DFT results

Cu(001) on Al2O3(100) (β-gallia structure) / r²SCAN+rVV10 (remark: this method failed a lab check: a work of adhesion's change between two substrates) / work of separation: 0.62 J/m² / work of adhesion (at most twice the metal's surface energy): 0.62 J/m² / contact angle: 134 degrees; vs expt.: Cu on Al2O3 (α): work of adhesion = 0.475 J/m² (solid metal, hydrogen atmosphere, high temperature, contact angle)
orthorhombic Cu$_{2}$GeTe$_{3}$(010) with a tetragonal YSi$_{2}$(001) overlayer / r²SCAN+rVV10 / work of separation: 1.07 J/m² / shortest distance across: 2.28 Å / contact potential: -0.11 eV
orthorhombic SrZrO$_{3}$(010) with a cubic TiN(100) overlayer / r²SCAN+rVV10 (remark: this method failed a lab check: work of separation) / work of separation: 2.31 J/m²
rhombohedral RbErS$_{2}$(0001) with a 1T-PdTe$_{2}$(0001) overlayer / r²SCAN+rVV10 (remark: this method failed a lab check: work of separation) / work of separation: 0.38 J/m²